Computed values

tetragonal Ta$_{4}$N$_{3}$ in I4/mmm, W solute, chemically ordered phase, element-rich limits from the elemental references or spontaneous vacancies, no competing phases considered
functional: PBEsol on r2SCAN geometries
remark: not checked against measurements
Q$_{int}$ (equilibrium, Ta-rich, from the most stable site): 10.45 eV
Q$_{int}$ (equilibrium, N-rich, from the most stable site): 11.46 eV

cubic CoSi$_{2}$ in Fm$\bar{3}$m, Mg solute, rich conditions defined by equilibrium with the elemental solids or by vacancy formation energies falling to zero, other intermetallic or compound phases disregarded
functional: r2SCAN
remark: not checked against measurements
Q$_{int}$ (equilibrium, Co-rich, from the most stable site): 3.01 eV
Q$_{int}$ (equilibrium, Si-rich, from the most stable site): 2.60 eV

Nb4N3 in I4/mmm, dissolved Cu, rich limits set by the pure elements or spontaneous vacancies, ignoring other compounds
functional: optB86b-vdW on r2SCAN geometries
remark: not checked against measurements; this route is in doubt
Q$_{int}$ (equilibrium, Nb-rich, from the most stable site): 3.99 eV
Q$_{int}$ (equilibrium, N-rich, from the most stable site): 6.00 eV

Ti2N in P42/mnm, dissolved Al, rich limits set by the pure elements or spontaneous vacancies, ignoring other compounds
functional: RPBE on r2SCAN geometries
remark: not checked against measurements
Q$_{int}$ (equilibrium, Ti-rich, from the most stable site): 2.75 eV
Q$_{int}$ (equilibrium, N-rich, from the most stable site): 4.53 eV

cubic TiC in Fm$\bar{3}$m, W solute, rich conditions defined by equilibrium with the elemental solids or by vacancy formation energies falling to zero, other intermetallic or compound phases disregarded
functional: RPBE on r2SCAN geometries
remark: not checked against measurements; a lower, disordered structure isn't counted; this route is in doubt
Q$_{int}$ (equilibrium, Ti-rich, from the most stable site): 10.73 eV
Q$_{int}$ (equilibrium, C-rich, from the most stable site): 11.23 eV

cubic TaC in Fm$\bar{3}$m, Ge solute, rich conditions defined by equilibrium with the elemental solids or by vacancy formation energies falling to zero, other intermetallic or compound phases disregarded
functional: PBEsol on r2SCAN geometries
remark: not checked against measurements
Q$_{int}$ (equilibrium, Ta-rich, from the most stable site): 8.90 eV
Q$_{int}$ (equilibrium, C-rich, from the most stable site): 9.33 eV

cubic WN in Pm$\bar{3}$m, Zn solute, rich conditions defined by equilibrium with the elemental solids or by vacancy formation energies falling to zero, other intermetallic or compound phases disregarded
functional: RPBE on r2SCAN geometries
remark: not checked against measurements
Q$_{int}$ (equilibrium, W-rich, from the most stable site): 4.82 eV
Q$_{int}$ (equilibrium, N-rich, from the most stable site): 4.82 eV

orthorhombic TiSi$_{2}$ in Fddd, Ni solute, rich conditions defined by equilibrium with the elemental solids or by vacancy formation energies falling to zero, other intermetallic or compound phases disregarded
functional: optB86b-vdW on r2SCAN geometries
remark: not checked against measurements
Q$_{int}$ (equilibrium, Ti-rich, from the most stable site): 1.99 eV
Q$_{int}$ (equilibrium, Si-rich, from the most stable site): 1.83 eV